First-principles data

Task: estimate the MACE-MPA-0 (machine-learned potential) result for CoMn (Pm$\bar{3}$m, #221).
Answer: formation energy -0.06 eV/atom

Task: estimate the PET-OMAD-S (machine-learned potential) result for PbSi$_{3}$Ge$_{4}$ (R3m, #160).
Answer: formation energy 0.14 eV/atom

Task: estimate the DFT-PBEsol result for CsRb$_{2}$TlCl$_{4}$ (I4/mmm, #139).
Answer: formation energy -1.74 eV/atom

Q: What does hybrid DFT (HSE06) give for Cd4S2SeTe (P4mm) (remark: doubtful: it includes the strain energy of another functional's geometry)?
A: The formation energy is -0.53 eV/atom.

Task: estimate the PET-OMat-S+D3(BJ) (machine-learned potential) result for AuAlS$_{2}$ (I$\bar{4}$2d, #122).
Answer: formation energy -0.66 eV/atom

Q: What does hybrid DFT (HSE06) give for Hf$_{2}$MoTiN$_{2}$ (Amm2, #38) (remark: doubtful: it includes the strain energy of another functional's geometry)?
A: The formation energy is -1.09 eV/atom.

Task: estimate the DFT (r2SCAN) result for chalcopyrite CuGaS$_{2}$.
Answer: formation energy -0.73 eV/atom

Q: What does DFT-PBEsol give for IrZnIn$_{2}$ (P6$_{3}$/mmc, #194)?
A: The formation energy is -0.15 eV/atom.